Simulation summary

PET-OMAD-S+D3(BJ) (machine-learned potential) run on InAl4Sb4As (I-4) finished: VRH shear modulus G = 26.82 GPa, VRH Young's modulus = 69.40 GPa, stiffness matrix element C11 = 85.61 GPa, stiffness matrix element C12 = 38.01 GPa, stiffness matrix element C13 = 44.51 GPa, stiffness matrix element C33 = 80.16 GPa
PET-OMAD-S (machine-learned potential) run on Y-Rh-Zn compound YRh₂Zn₃ (No. 191) finished: VRH shear modulus G = 51.41 GPa, VRH Young's modulus = 136.3 GPa, stiffness matrix element C11 = 174.0 GPa, stiffness matrix element C12 = 91.87 GPa, stiffness matrix element C13 = 104.3 GPa, stiffness matrix element C33 = 247.9 GPa
PET-OMat-S (machine-learned potential) run on NaHg₂GaSe₃S (No. 8) finished: VRH shear modulus G = 12.01 GPa, VRH Young's modulus = 32.47 GPa, polycrystalline Poisson's ratio ν (Hill average) = 0.352, longitudinal sound velocity v_l (polycrystalline) = 3.064 km s⁻¹, aggregate shear-wave velocity V_S = 1.464 km s⁻¹, θ_D from the mean sound velocity = 160.9 K
MACE-MPA-0 (machine-learned potential) run on Ca2Ni3CuSnSi (P3m1), on the lattice of Ca2Ni3CuSiGe finished: VRH shear modulus G = 34.34 GPa, VRH Young's modulus = 88.09 GPa, stiffness matrix element C11 = 165.9 GPa, stiffness matrix element C12 = 72.45 GPa, stiffness matrix element C13 = 31.04 GPa, stiffness matrix element C33 = 74.57 GPa